Simulation summary

Calculations on tetragonal Pt-Ag-Cu compound Pt₄AgCu₅ (P4/mmm, No. 123) with optPBE-vdW yield a density of states within about 0.2 eV of the Fermi energy of 0.663 states/eV per atom.

With r²SCAN, we obtain for CoNiCu6 (P3m1) a density of states within about 0.2 eV of the Fermi energy of 0.475 states/eV per atom, a spin polarization around the Fermi energy of -29.65 % and a max. atomic spin moment m_s of 1.936 μB.

With PBEsol, we obtain for a (101̄0)-oriented hexagonal Au-Ag compound Au₅Ag surface (P6̄2m, No. 189) (thickness t = 17.2 Å) a density of states within about 0.2 eV of the Fermi energy of 0.303 states/eV per atom.

Calculations on a (0 1 0)-oriented orthorhombic Sc-Hf-Zn compound Sc₅HfZn₆ surface (Cmmm, No. 65) (thickness t = 20.9 Å) with HSE06 yield a density of states within about 0.2 eV of the Fermi energy of 0.694 states/eV per atom.

With HSE06, we obtain for a (1 1 0)-oriented surface of cubic tungsten oxide (WO₂) (Fm3̄m, No. 225) (thickness t = 13.8 Å) a density of states within about 0.2 eV of the Fermi energy of 0.405 states/eV per atom.

With HSE06, we obtain for a (1 1 0)-oriented surface of tetragonal nickel silver silicide (Ni₂AgSi) (P4/mmm, No. 123) (thickness t = 7.7 Å) a density of states within about 0.2 eV of the Fermi energy of 0.287 states/eV per atom.

With HSE06, we obtain for a (1 0 0)-oriented tetragonal Y-Zn-Ga compound YZnGa₃ surface (I4mm, No. 107) (thickness t = 12.5 Å) a density of states within about 0.2 eV of the Fermi energy of 0.214 states/eV per atom.

Calculations on a (101̄0)-oriented hexagonal Ta-Au compound TaAu₅ surface (P6̄2m, No. 189) (thickness t = 12.8 Å) with optB88-vdW yield a density of states within about 0.2 eV of the Fermi energy of 0.603 states/eV per atom.

With r²SCAN, we obtain for Sc2HfGa (P4/mmm) a density of states within about 0.2 eV of the Fermi energy of 0.877 states/eV per atom.

Calculations on ZrNb2MoN4 (P3m1) with PBEsol yield a density of states within about 0.2 eV of the Fermi energy of 0.403 states/eV per atom, a G_VRH of 158.2 GPa, a Young's modulus (Voigt–Reuss–Hill average) of 408.1 GPa, a C11 of 557.6 GPa, a C12 of 210.8 GPa and a C13 of 195.9 GPa.

Calculations on MgZrZn2 (Fm-3m) with r²SCAN yield a density of states within about 0.2 eV of the Fermi energy of 0.298 states/eV per atom and an avg. Fermi velocity v_F of 5.880 10⁵ m/s.

Calculations on a (101̄0)-oriented hexagonal Mg-Ru-Ga compound Mg₂RuGa surface (P6₃/mmc, No. 194) (thickness t = 11.2 Å) with r2SCAN+SOC yield a density of states within about 0.2 eV of the Fermi energy of 0.625 states/eV per atom.

With HSE06, we obtain for a (1 0 0)-oriented surface of orthorhombic palladium platinum germanide (Pd₂PtGe₂) (Cmc2₁, No. 36) (thickness t = 7.6 Å) (remark: doubtful) a density of states within about 0.2 eV of the Fermi energy of 0.270 states/eV per atom.

Calculations on the (10-10) surface of Sc4RhCu2Ga (R-3m) (4.0 Å film) with r2SCAN+D3(BJ) yield a density of states within about 0.2 eV of the Fermi energy of 0.953 states/eV per atom.

Calculations on trigonal Nb-Ru compound Nb₂Ru (P3̄m1, No. 164) with MS1 yield a density of states within about 0.2 eV of the Fermi energy of 0.425 states/eV per atom.

With LDA, we obtain for a (0 0 1)-oriented tetragonal Hf-Ir compound Hf₂Ir surface (I4/mmm, No. 139) (thickness t = 15.6 Å) a density of states within about 0.2 eV of the Fermi energy of 0.826 states/eV per atom.